Computed values

zinc-blende CdS in F-43m, +0.75% shear strain between [110] and [001] / LDA (VWN) / mean electron mass: 0.09 m_e; vs observed: unstrained CdS (P63mc): electron mass = 0.2 m_e (at Γ)
strontium zirconium titanium oxide (SrZrTi₂O₇) in #5 / revTPSS / volume: 15 Å³/atom
cadmium oxide (CdO) in #186 / HSE06 hybrid DFT / theoretical band gap: 1.0 eV; vs observed: CdO (Fm-3m): optical gap = 2.2 eV
titanium iridium oxide (TiIrO₄) in #65 / HSE06 hybrid DFT / density of states within about 0.4 eV of the Fermi level: 0.256 states/eV per atom